* MgAl2O4 spinel [No. 227], Re atom occupying an Al lattice site (Re_Al): DD-RSH-CAM distance from the Re atom to its nearest neighbour, O (charge +1) 2.00 Å, displacement of the Re atom from the lattice site (charge +1) 0.00 Å, distance from the Re atom to its nearest neighbour, O (charge 0) 2.06 Å, displacement of the Re atom from the lattice site (charge 0) 0.00 Å, distance from the Re atom to its nearest neighbour, O (charge -1) 2.13 Å, displacement of the Re atom from the lattice site (charge -1) 0.01 Å
* ferroelectric LiTaO3 [R3c], Re on Ta's site: DD-RSH-CAM (remark: this charge state isn't settled) distance from the Re atom to its nearest neighbour, O (charge -1) 1.99 Å, displacement of the Re atom from the lattice site (charge -1) 0.09 Å, distance from the Re atom to its nearest neighbour, O (charge -2) 2.01 Å, displacement of the Re atom from the lattice site (charge -2) 0.11 Å, distance from the Re atom to its nearest neighbour, O (charge -4) 2.00 Å, displacement of the Re atom from the lattice site (charge -4) 0.12 Å